With r2SCAN, we obtain for ordered In₀.₅Ga₀.₅P in Cm an average bond length from P to its 4 closest atoms of 2.462 Å.

Calculations on In3AlN2P2 in Cm with PBEsol yield an average bond length from P to its 4 closest atoms of 2.434 Å.

Calculations on ordered In₀.₄Ga₀.₄Al₀.₂As₀.₆P₀.₄ in Cm with r2SCAN yield an average bond length from P to its 4 closest atoms of 2.459 Å and an average bond length from As to its 4 closest atoms of 2.521 Å.

Calculations on ordered In₀.₇₅Al₀.₂₅P₀.₅Sb₀.₅ in Pm with r2SCAN yield an average bond length from P to its 4 closest atoms of 2.531 Å.

With r2SCAN, we obtain for ordered ZnSiAs₁.₅P₀.₅ in C2 an average bond length from P to its 4 closest atoms of 2.320 Å and an average bond length from As to its 4 closest atoms of 2.404 Å.

Calculations on AgHfPO₅ in C2/c with r2SCAN yield an average bond length from P to its 4 closest atoms of 1.541 Å.

Calculations on Ga₃P₂Sb in Cm with r2SCAN yield an average bond length from P to its 4 closest atoms of 2.407 Å.

With r2SCAN, we obtain for B₅N₂SbPAs in Cm an average bond length from P to its 4 closest atoms of 1.973 Å and an average bond length from Sb to its 4 closest atoms of 2.190 Å.